Computed values

* B2 PdCu [Pm-3m], Nb substituting for Pd, 1 in 16: BEEF-vdW (remark: doubtful: the average over energy may be far from the value at the Fermi level itself, and can even change the other way) density of states within about 0.4 eV of the Fermi level 0.505 states/eV per atom
* Pt9AlSn2 [P4/mmm, tetragonal]: PBEsol density of states within about 0.4 eV of the Fermi level 0.405 states/eV per atom